Computed values

crystal & space group & system & functional & remark & result & measured \\
\hline
Nb$_{13}$Au$_3$ & Pmmm & neutral Au vacancy (VAu) (site 1 of 2), 32-atom cell, Nb-rich & HSE06 & doubtful: it includes the strain energy of another functional's geometry & defect formation energy 3.31 eV & - \\
Sr$_2$La$_4$Sn$_3$O$_2$ & I4/mmm & (101)-oriented surface, 4.8 Å film & r2SCAN & doubtful: the gap is so narrow that the bands may be crossed or inverted & computed smallest direct gap 0.069 eV & - \\
Ta$_4$Mo$_3$ & I4/mmm & - & GAM & - & density of states within about 0.4 eV of the Fermi level 0.951 states/eV per atom & - \\
TaNbIn & I4mm & - & PBEsol & - & elastic Debye temperature 320.8 K & - \\
Cd$_6$MgMnS$_4$Se$_4$ & P2/m & - & PBEsol & - & computed band gap 0.00 eV & - \\
Ga$_7$As$_5$Sb$_2$ & Cm & neutral As-on-Ga antisite (AsGa) (site 2 of 7), 42-atom cell, from the pure elements & r2SCAN & - & defect formation energy 2.25 eV & - \\
Ti6AuGa5 & Immm & Sc substituting for Ti (next to 2 Au, 6 Ga and 4 Ti), 1 in 18 & r2SCAN & - & substitution energy 0.02 eV & - \\
epsilon-iron monosilicide & P2$_1$3 & Sn atom occupying a Fe lattice site (SnFe), 12.5% Sn & r2SCAN & - & net spin moment of the cell 2.078 μB; largest spin moment on one atom 0.497 μB & - \\
Co$_2$Si$_3$Ge & Pn$\bar{3}$m & - & PET-OMat-S (machine-learned potential) & - & bulk modulus 156 GPa & - \\
Sr2SnO4 & P42/ncm & Rh substituting for Sr, 1 in 8 & PBEsol+SOC & - & net spin moment of the cell 1.007 μB; largest spin moment on one atom 0.695 μB; largest orbital moment on one atom, in size 0.117 μB & - \\
Au$_2$Zn$_3$ & Fdd2 & - & HSE06 & - & density of states within about 0.2 eV of the Fermi level 0.213 states/eV per atom & - \\
LaCu$_4$In & F$\bar{4}$3m & Ba atom occupying a La lattice site (BaLa), 1 in 4 & HSE06 & doubtful: it includes the strain energy of another functional's geometry & substitution energy 1.67 eV & - \\
Ba$_2$As & I4/mmm & P atom occupying an As lattice site (PAs), 1 in 10 & OFR2 & doubtful: it includes the strain energy of another functional's geometry & substitution energy 0.30 eV & - \\
HfTi$_3$Ga$_2$ & Pmc2$_1$ & - & r²SCAN+SOC & doubtful: it includes the strain energy of another functional's geometry & energy of formation -0.39 eV per atom & - \\
Ti$_3$VC$_2$N$_2$ & P4/mmm & Sn atom occupying a vanadium lattice site (Sn$_{\mathrm{V}}$), 1 in 4 & PBEsol+DMFT & - & largest lasting moment of a d shell in the paramagnet 0.340 μB; largest instantaneous moment of a d shell 1.778 μB & - \\
CaScPt2Al & I-4m2 & - & HSEsol & - & density of states within about 0.2 eV of the Fermi level 0.397 states/eV per atom & - \\
HfNbMn$_2$ & Fm$\bar{3}$m & (110)-oriented surface, 4.3 Å film & PBEsol+SOC & - & density of states within about 0.2 eV of the Fermi level 1.292 states/eV per atom; largest spin moment on one atom 1.825 μB; largest orbital moment on one atom, in size 0.022 μB & - \\
Ca$_4$Mg & I4/m & (101)-oriented surface, 11.1 Å film & PBEsol+D3(BJ) & - & work function 2.75 eV & - \\
Ca$_4$Cu$_2$SO$_5$ & C2/m & - & PBEsol & - & volume 14.7 Å³ per atom & - \\
ZrMo4 & I4/m & (100) surface, 10.7 Å film & r²SCAN+rVV10 & - & work function 4.38 eV & - \\
HfMnO$_4$ & P2/c & neutral Mn vacancy (VMn), 24-atom cell & revTPSS & not the ground state; doubtful & computed widest gap near the Fermi level 0.585 eV; computed gap between filled and empty levels 0.000 eV & - \\
hcp Ni & P63/mmc & (11-20) surface, 4.9 Å film & LDA & doubtful: it includes the strain energy of another functional's geometry & surface energy 2.91 J/m² & Ni (Fm-3m): mean surface energy = 1.94 J/m² (at melting point, in vacuum, zero creep) \\
SrYCuSeTe$_2$ & Cmcm & - & r2SCAN & - & volume 27.8 Å³ per atom & - \\
Zr$_3$Au$_2$Al & I4$_1$/amd & neutral Al-on-Au antisite (AlAu), 48-atom cell, from the pure elements & HSE06 & doubtful: it includes the strain energy of another functional's geometry & defect formation energy -0.24 eV & - \\
Ti$_5$Te$_4$ & I4/m & (101)-oriented surface, 10.3 Å film & HSE06 & - & work function 3.58 eV & - \\
Sr$_2$InSn & P2$_1$/m & La atom occupying a Sr lattice site (LaSr) (next to 4 In and 3 Sn), 1 in 16 & PBEsol & - & density of states within about 0.4 eV of the Fermi level 0.565 states/eV per atom & - \\
Ta2RhC & R-3m & Mo substituting for Ta, 1 in 14 & LDA & doubtful: it includes the strain energy of another functional's geometry & substitution energy 0.87 eV & - \\
HgAl$_3$GaSb$_4$Te & Pm & - & SevenNet-l3i5 (machine-learned potential) & - & energy of formation -0.17 eV per atom & - \\
RbCoO$_6$I & P312 & neutral O interstitial (O$_{\mathrm{i}}$), 27-atom cell & HSE06 & - & net spin moment of the cell 3 μB; largest spin moment on one atom 0.923 μB & - \\
AuIn2SnBi & P3m1 & (11-20) surface, 6.8 Å film & r²SCAN+SOC & - & work function 4.02 eV & - \\
orthorhombic Pd$_2$Sn & - & Bi atom occupying a Sn lattice site (BiSn), 1 in 8 & LDA & - & density of states within about 0.4 eV of the Fermi level 0.392 states/eV per atom & - \\
Y$_2$HfN$_3$ & I4/mmm & - & r²SCAN-L & - & density of states within about 0.4 eV of the Fermi level 0.182 states/eV per atom & - \\